Zr4MoN5 (R-3m) by MACE-MPA-0 (machine-learned potential) -> G_H 100.5 GPa, Hill-averaged Young's modulus 264.4 GPa, C11 375.5 GPa, C12 170.7 GPa, C13 184.1 GPa, C33 319.1 GPa
ScTaZr6 (P-6m2) by PET-OMat-S (machine-learned potential) -> G_H 32.61 GPa, Hill-averaged Young's modulus 87.62 GPa, C11 134.8 GPa, C12 71.55 GPa, C13 65.07 GPa, C33 169.4 GPa